Computed values

ZrIrNiSn (R3m, No. 160), +2.4% uniaxial strain along [11-20], other dimensions held by DFT (r2SCAN) → theoretical band gap 0.00 eV
vanadium(II) selenide (P63/mmc, No. 194) by TM (remark: not the ground state) → density of states within about 0.2 eV of the Fermi level 0.472 states/eV per atom, mean Fermi velocity 2.920 10⁵ m/s, spin polarisation near the Fermi level 19.49 %, largest spin moment on one atom 2.424 μB
magnesium fluorotitanate (P-31c, No. 163), +3% uniaxial strain along [0001] by hybrid DFT (HSE06) → lattice constant a 4.993 Å, lattice constant c 9.477 Å, density 3.022 g/cm³, mean distance to the nearest neighbour 1.891 Å, shortest distance from Mg to its first shell of neighbours 2.011 Å, longest distance from Mg to its first shell of neighbours 2.011 Å
H2Pb2O3 (P-3m1, No. 164) by hybrid DFT (HSE06) → theoretical smallest direct gap 2.024 eV
C14H12O8S4 (P-1, No. 2), +1% uniaxial strain along [001], other dimensions held by r2SCAN+D3(BJ) → hole mass (harmonic mean over directions) 2.207 m_e
Zr4P3O (Cmmm, No. 65), +2.4% shear strain between [001] and [010] by MS-PBEl → density of states within about 0.2 eV of the Fermi level 0.518 states/eV per atom, energy relative to the unstrained cell 1.490 meV/atom, shear stress 1.165 GPa
Sr4ZnCdSi4O2S12 (P-4) by hybrid DFT (HSE06) → theoretical band gap 4.37 eV
CaRh3Ge2 (P6/mmm, No. 191), -3% uniaxial strain along [0001] by PET-MAD-S 1.6 (machine-learned potential) → volume 17.0 Å³ per atom
SbInPAs (R3m, No. 160) by HSEsol → theoretical band gap 0.00 eV
Mg2Sn5S5Se2 (R3m, No. 160), on the lattice of Mg2Pb5S5Se2 by BEEF-vdW → density of states within about 0.4 eV of the Fermi level 0.047 states/eV per atom
Ta4Ir (I4/m, No. 87) by DFT (PBEsol) (remark: without LO-TO splitting) → top optical phonon 201 cm⁻¹
C10H8Cl2CuI2N2 (P-1), +1% uniaxial strain along [100] by HSEsol → hole mass (harmonic mean over directions) 1.538 m_e, largest spin moment on one atom 0.659 μB
Pd2Ge3 (P63/mmc, No. 194) by DFT (PBEsol) → volume 17.3 Å³ per atom
Ru5Si3 (Cmmm, No. 65), on the lattice of Co5Si3 by DFT (r2SCAN) → mean distance to the nearest neighbour 2.344 Å, mean distance from the Ru site to its first shell of neighbours 2.468 Å
C8H10 (P21/c, No. 14), at 4 GPa by HSE06+D3 → theoretical smallest direct gap 5.009 eV
GaAl3N2As2 (Cm, No. 8), -1.5% biaxial strain in the (010) plane, other dimensions held by hybrid DFT (HSE06) → theoretical band gap 0.59 eV